Computed values

When Sc6AsP2Sb3 in C2/m (-1.5% biaxial strain in the (010) plane, other dimensions held) is calculated with r2SCAN, the average nearest-neighbour interatomic distance is 2.717 Å, the shortest P nearest-neighbour distance is 2.658 Å and the longest P bond length in the first coordination shell is 2.678 Å.
We ran r2SCAN on Ca2Co2SiN in Immm (-1.5% biaxial strain in the (010) plane, other dimensions held) and found that its average nearest-neighbour interatomic distance is 2.064 Å, its shortest Si nearest-neighbour distance is 2.232 Å and its longest Si bond length in the first coordination shell is 2.232 Å.
We ran PBEsol on Fe5Al3 in Cmmm (+1.5% uniaxial strain along [001], other dimensions held) and found that its average nearest-neighbour interatomic distance is 2.427 Å, its shortest Fe nearest-neighbour distance is 2.419 Å and its longest Fe bond length in the first coordination shell is 2.926 Å.
We ran HSE06 on ordered Hg0.4Cd0.6Te in R3m, rhombohedral (in the Hg2Zn3Te5 lattice) and found that its average nearest-neighbour interatomic distance is 2.733 Å and its mean Cd-site bond distance (CN = 4) is 2.732 Å.
We ran PBEsol on Rh2CoBi intermetallic in I4/mmm, tetragonal (magnetic ordering: 120° spiral) and found that its average nearest-neighbour interatomic distance is 2.741 Å.
We ran HSE06+D3 on 2H-WS2 (sheared by +2.4% between the [11-20] and [1-100] axes) and found that its average nearest-neighbour interatomic distance is 2.382 Å, its shortest W nearest-neighbour distance is 2.382 Å and its longest W bond length in the first coordination shell is 2.401 Å.
When chalcopyrite CuGaS2 in I-42d, tetragonal (-3.6% equibiaxial strain in (110), other strain components zero) is calculated with HSE06, the average nearest-neighbour interatomic distance is 2.247 Å, the shortest S nearest-neighbour distance is 2.243 Å and the longest S bond length in the first coordination shell is 2.266 Å.
When V5S8 (vanadium sulfide) in C2/m, monoclinic (+1.5% equibiaxial strain in (100), other strain components zero) is calculated with r2SCAN, the average nearest-neighbour interatomic distance is 2.376 Å, the shortest S nearest-neighbour distance is 2.296 Å and the longest S bond length in the first coordination shell is 2.525 Å.
We ran r2SCAN on ScRu2As2 (scandium ruthenium arsenide) in I4/mmm, tetragonal (in the ScRu2P2 lattice) and found that its average nearest-neighbour interatomic distance is 2.436 Å and its mean As-site bond distance (CN = 5) is 2.304 Å.
We ran PBEsol on Mo4MnGaSe8 (molybdenum manganese gallium selenide) in F-43m, cubic (-3% equibiaxial strain in (111), other strain components zero) and found that its average nearest-neighbour interatomic distance is 2.322 Å, its shortest Mo nearest-neighbour distance is 2.395 Å and its longest Mo bond length in the first coordination shell is 2.404 Å.
When BiSbS3 in C2/m, monoclinic (in the BiSbSe3 lattice) is calculated with HSE06+D3, the average nearest-neighbour interatomic distance is 2.511 Å and the average distance from the S site to its first coordination shell is 2.786 Å.
When Fe2Pt7 intermetallic in P-31m, trigonal (uniaxial strain ∥ [0001]: +1.5%, transverse dimensions constant) is calculated with PBEsol, the average nearest-neighbour interatomic distance is 2.689 Å, the shortest Fe nearest-neighbour distance is 2.686 Å and the longest Fe bond length in the first coordination shell is 2.740 Å.
When TiMo2SiN2 in P4mm, tetragonal (in the CrMo2SiN2 lattice) is calculated with r2SCAN, the average nearest-neighbour interatomic distance is 2.161 Å and the average distance from the Ti site to its first coordination shell is 2.198 Å.
When WCoNi2Ge2 (tungsten cobalt nickel germanide) in P4mm, tetragonal (in the WPdNi2Ge2 lattice) is calculated with r2SCAN, the average nearest-neighbour interatomic distance is 2.421 Å and the mean Co-site bond distance (CN = 13) is 2.836 Å.
We ran r2SCAN on Pb4SnS4Te in I4mm (+1% uniaxial strain along [100], other dimensions held) and found that its average nearest-neighbour interatomic distance is 2.833 Å, its shortest Te nearest-neighbour distance is 3.156 Å and its longest Te bond length in the first coordination shell is 3.216 Å.
We ran PBEsol on Li2BaCrO4 (lithium barium chromium oxide) in I-42m, tetragonal (up-up-down-down spin configuration) and found that its average nearest-neighbour interatomic distance is 1.955 Å.